Calculated properties

methylated amorphous SiO$_{2}$ with 2.8 Si-CH$_{3}$/nm² and 1.4 OH/nm² (model of SiOCH), reaction [C4H9O3P]H* + Ru(EtCp)(dmpd) → [C4H9O3P]Ru(EtCp)* + Hdmpd (Ru(EtCp)(dmpd) = (2,4-dimethylpentadienyl)(ethylcyclopentadienyl)ruthenium) at a full inhibitor layer of butylphosphonic acid (bound by BuPO3H2 + OH* → PC4H10O3* + H2O; 0.7 per nm²), 1.45 nm² supercell, gas pressure 10 Pa
functional: transition-state theory on HSE06-D3(BJ)//r2SCAN+rVV10
remark: not checked against measurements; one patch of a glass that a learned potential made; the slab may have a lower form; with estimated vibrations
Arrhenius activation energy of desorption of the gaseous product (250 °C): 0.71 eV
log10 of the rate constant of desorption of the gaseous product in s⁻¹ (250 °C): 12.9

hydroxylated monoclinic HfO$_{2}$($\bar{1}$11) surface with 2.3 terminal and 2.3 bridging OH groups per nm², reaction OH* + aniline → NHPh* + H2O, 1.31 nm² supercell, gas pressure 10 Pa
functional: transition-state theory on rev-vdW-DF2//r2SCAN+rVV10
remark: not checked against measurements; with estimated vibrations
Arrhenius activation energy of desorption of the gaseous product (250 °C): 0.92 eV
log10 of the rate constant of desorption of the gaseous product in s⁻¹ (250 °C): 7.7

non-crystalline Si$_{3}$N$_{4}$ with 4.3 surface NH$_{2}$ and 4.3 surface NH per square nanometer, reaction N-H* + HfCl4 → N-HfCl3* + HCl at a full inhibitor layer of methanesulfonic acid (bound by MeSO3H + NH2* → CH3SO3* + NH3; 3.4 per nm²), less one molecule per cell,, 1.16 nm² supercell, gas pressure 10 Pa
functional: transition-state theory on optB88-vdW//r2SCAN+rVV10
remark: not checked against measurements; its edge-sharing tetrahedra may be unusually reactive; one patch of a glass that a learned potential made; the slab has a lower form; with estimated vibrations
Arrhenius activation energy of desorption of the gaseous product (250 °C): 0.42 eV
log10 of the rate constant of desorption of the gaseous product in s⁻¹ (250 °C): 11.7

a-Al$_{2}$O$_{3}$ with a surface OH coverage of 7.2 per nm², reaction O-H* + AlMe3 → O-AlMe2* + CH4 (AlMe3 = trimethylaluminium), 1.11 nm² supercell, gas pressure 10 Pa
functional: transition-state theory on optB88-vdW//r2SCAN+rVV10
remark: not checked against measurements; one patch of a glass that a learned potential made; the slab has a lower form
Arrhenius activation energy of desorption of the gaseous product (250 °C): 0.16 eV
log10 of the rate constant of desorption of the gaseous product in s⁻¹ (250 °C): 11.6

Cu(111) (clean surface), reaction C4H4N* + H2O → pyrrole + OH* at a full inhibitor layer of pyrrole (bound by pyrrole → C4H4N* + ½ H2; 4.0 per nm²), 1.48 nm² supercell, gas pressure 10 Pa
functional: transition-state theory on r2SCAN+rVV10
remark: this method missed its lab check on layers' densities and losses; other bonds change too
Arrhenius activation energy of desorption of the gaseous product (250 °C): 0.99 eV
log10 of the prefactor of desorption of the gaseous product in s⁻¹ (250 °C): 18.0
log10 of the rate constant of desorption of the gaseous product in s⁻¹ (250 °C): 8.5